First-principles data

formula  case  theory  remark  result
amorphous SiO2 surface with an OH density of 4.1 nm⁻²  reaction O-H* + SiH(NMe2)3 → O-SiH(NMe2)2* + HNMe2 (SiH(NMe2)3 = tris(dimethylamino)silane) at a full inhibitor layer of (dimethylamino)trimethylsilane (bound by SiMe3(NMe2) + H* → SiC3H9* + C2H7N; 2.8 per nm²), less one molecule per cell,, 1.45 nm² supercell, gas pressure 10 Pa  transition-state theory on optB88-vdW//r2SCAN+rVV10  not checked against measurements; a higher saddle may lie on the way; an unconfirmed saddle; one patch of a glass that a learned potential made; the slab has a lower form; with estimated vibrations  Arrhenius activation energy E_a with the adsorbed state as initial state, T = 250 °C 0.94 eV; log10 of the surface reaction rate constant relative to the adsorbed state, k in s⁻¹, T = 250 °C 2.2; log10 of the reaction probability per impingement at T = 250 °C -7.8
Ti segregant at the Σ3 (111)[1-10] STGB in bcc W  1 solute atom per 0.70 nm²  RPBE  only its sign in r2SCAN was checked against measurements  change in ideal work of separation per segregant atom, Rice-Wang thermodynamic model, segregant at its most favourable site on either fracture surface (negative if embrittling) -0.51 eV